First-principles data

Au (space group Fm-3m), freestanding NW (wire axis ∥ [100], D = 1.07 nm), 21 atoms/cell
functional: RPBE on rescaled r²SCAN geometries
remark: not checked against measurements
excess energy over the bulk crystal (0 K): 0.316 eV/atom
excess energy per nominal surface area (0 K): 0.74 J/m²